Calculated properties

layered hexagonal aluminum nitride, (10-10)-oriented surface, 14.3 Å film by PBEsol+D3(BJ) (remark: doubtful: it includes the strain energy of another functional's geometry) → γ_surf 2.47 J/m²
IrGe (Pnma), (010)-oriented surface, 5.3 Å film by PBEsol → γ_surf 1.85 J/m²
CuAg2Sb (Pmn21), (100)-oriented surface, 9.2 Å film by PBEsol → γ_surf 0.69 J/m²
WCoP (Pnma), (001)-oriented surface, 13.5 Å film by PET-OMat-S (machine-learned potential) → γ_surf 2.32 J/m²